DFT results

At the a dielectric-dependent hybrid with spin–orbit coupling level, the junction between AgTaO3 and La0.5Y0.5Al0.5Sc0.5O3, coherently strained to (001)-oriented AgTaO3 (remark: this method failed a lab check: barrier for electrons) shows a ΔE_c (La0.5Y0.5Al0.5Sc0.5O3 relative to AgTaO3) of 2.612 eV.

According to HSE06 with spin–orbit coupling, the junction between In0.6875Al0.3125As0.5P0.5 and InGaAs (In content 31.25%), coherently strained to (001)-oriented InP has a ΔE_c (In0.3125Ga0.6875As relative to In0.6875Al0.3125As0.5P0.5) of -0.470 eV, a ΔE_v (In0.6875Al0.3125As0.5P0.5 relative to In0.3125Ga0.6875As) of -0.394 eV, a calculated energy gap of In0.6875Al0.3125As0.5P0.5 of 1.453 eV and a calculated energy gap of In0.3125Ga0.6875As of 0.589 eV.

According to HSE06 with spin–orbit coupling, Si0.03125Ge0.96875/ZnS0.5Te0.5 on Ge(110) (remark: this method failed a lab check: barrier for electrons) has a ΔE_c (ZnS0.5Te0.5 relative to Si0.03125Ge0.96875) of 0.416 eV.

According to a dielectric-dependent hybrid with spin–orbit coupling, SrSn0.75Ti0.25O3/PbTiO3 on PbTiO3(001) (remark: this method failed a lab check: barrier for electrons) has a ΔE_c (PbTiO3 relative to SrSn0.75Ti0.25O3) of -1.360 eV.

At the a dielectric-dependent hybrid with spin–orbit coupling level, the junction between CaZr0.5Hf0.5O3 and PbSnO3, coherently strained to (001)-oriented PbSnO3 (remark: this method failed a lab check: barrier for electrons) shows a ΔE_c (PbSnO3 relative to CaZr0.5Hf0.5O3) of -2.298 eV.

According to HSE06 with spin–orbit coupling, the junction between Al0.75Ga0.25As0.5625Sb0.4375 and InAsP (P content 81.25%), coherently strained to (001)-oriented InP has a ΔE_c (InAs0.1875P0.8125 relative to Al0.75Ga0.25As0.5625Sb0.4375) of -0.729 eV, a ΔE_v (Al0.75Ga0.25As0.5625Sb0.4375 relative to InAs0.1875P0.8125) of 0.352 eV, a calculated energy gap of Al0.75Ga0.25As0.5625Sb0.4375 of 1.544 eV and a calculated energy gap of InAs0.1875P0.8125 of 1.166 eV.

According to a dielectric-dependent hybrid with spin–orbit coupling, the junction between β-Ga2O3 and β-AlIn0.25Ga0.75O3, coherently strained to (−201)-oriented β-AlIn0.25Ga0.75O3 has a ΔE_c (β-AlIn0.25Ga0.75O3 relative to β-Ga2O3) of 0.644 eV, a calculated energy gap of β-Ga2O3 of 5.101 eV and a calculated energy gap of β-AlIn0.25Ga0.75O3 of 5.769 eV.

According to HSE06 with spin–orbit coupling, Al0.125Ga0.875P/Al0.875Ga0.125P on Al0.125Ga0.875P(001) has a ΔE_c (Al0.875Ga0.125P relative to Al0.125Ga0.875P) of -0.471 eV, a ΔE_v (Al0.125Ga0.875P relative to Al0.875Ga0.125P) of 0.442 eV, a calculated energy gap of Al0.125Ga0.875P of 2.239 eV and a calculated energy gap of Al0.875Ga0.125P of 2.210 eV.

According to a dielectric-dependent hybrid with spin–orbit coupling, Y0.5Bi0.5InO3/La0.5Y0.5ScO3 on Ba0.5Pb0.5TiO3(001) (remark: this method failed a lab check: barrier for electrons) has a ΔE_c (La0.5Y0.5ScO3 relative to Y0.5Bi0.5InO3) of 1.382 eV.

According to HSE06 with spin–orbit coupling, the junction between InGaAs (In content 37.5%) and In0.125Al0.875As0.6875Sb0.3125, coherently strained to (001)-oriented InP has a ΔE_c (In0.125Al0.875As0.6875Sb0.3125 relative to In0.375Ga0.625As) of 0.840 eV, a ΔE_v (In0.375Ga0.625As relative to In0.125Al0.875As0.6875Sb0.3125) of 0.142 eV, a calculated energy gap of In0.375Ga0.625As of 0.602 eV and a calculated energy gap of In0.125Al0.875As0.6875Sb0.3125 of 1.584 eV.

At the HSE06 with spin–orbit coupling level, the junction between In0.0625Al0.9375As0.25P0.75 and AlAs, coherently strained to (110)-oriented GaAs shows a ΔE_c (AlAs relative to In0.0625Al0.9375As0.25P0.75) of 0.174 eV, a ΔE_v (In0.0625Al0.9375As0.25P0.75 relative to AlAs) of -0.224 eV, a calculated energy gap of In0.0625Al0.9375As0.25P0.75 of 2.019 eV and a calculated energy gap of AlAs of 1.969 eV.

At the HSE06 with spin–orbit coupling level, the junction between ZnSSe (Se content 75%) and Ge, coherently strained to (110)-oriented Ge (remark: this method failed a lab check: barrier for electrons) shows a ΔE_c (Ge relative to ZnS0.25Se0.75) of -0.023 eV.

At the HSE06 with spin–orbit coupling level, the junction between SiGe (Ge content 46.875%) and Si, coherently strained to (001)-oriented Si shows a ΔE_c (Si relative to Si0.53125Ge0.46875) of -0.165 eV, a ΔE_v (Si0.53125Ge0.46875 relative to Si) of 0.489 eV, a calculated energy gap of Si0.53125Ge0.46875 of 0.799 eV and a calculated energy gap of Si of 1.123 eV.

At the HSE06 with spin–orbit coupling level, the junction between Zn0.625Mg0.375S0.125Te0.875 and Zn0.0625Mg0.9375S0.4375Te0.5625, coherently strained to (001)-oriented ZnTe shows a ΔE_c (Zn0.0625Mg0.9375S0.4375Te0.5625 relative to Zn0.625Mg0.375S0.125Te0.875) of 0.066 eV, a ΔE_v (Zn0.625Mg0.375S0.125Te0.875 relative to Zn0.0625Mg0.9375S0.4375Te0.5625) of 0.625 eV, a calculated energy gap of Zn0.625Mg0.375S0.125Te0.875 of 2.132 eV and a calculated energy gap of Zn0.0625Mg0.9375S0.4375Te0.5625 of 2.823 eV.

According to HSE06 with spin–orbit coupling, the junction between GaAsSb (Sb content 93.75%) and AlAsSb (Sb content 93.75%), coherently strained to (001)-oriented GaSb has a ΔE_c (AlAs0.0625Sb0.9375 relative to GaAs0.0625Sb0.9375) of 0.525 eV, a ΔE_v (GaAs0.0625Sb0.9375 relative to AlAs0.0625Sb0.9375) of 0.477 eV, a calculated energy gap of GaAs0.0625Sb0.9375 of 0.500 eV and a calculated energy gap of AlAs0.0625Sb0.9375 of 1.502 eV.

According to a dielectric-dependent hybrid with spin–orbit coupling, the junction between Sr0.5Pb0.5Zr0.25Ti0.75O3 and K0.5Na0.5Ta0.25Nb0.75O3, coherently strained to (001)-oriented SrTiO3 (remark: this method failed a lab check: barrier for electrons) has a ΔE_c (K0.5Na0.5Ta0.25Nb0.75O3 relative to Sr0.5Pb0.5Zr0.25Ti0.75O3) of -0.492 eV.